Calculated properties

| crystal | system | method | remark | net spin moment (charge +2) [μB] |
|---|---|---|---|---|
| monoclinic HfO₂ | W on the Hf site paired with an O self-interstitial | HSE | W_Hf–O_i(+2) is lower with its parts further apart | 0 |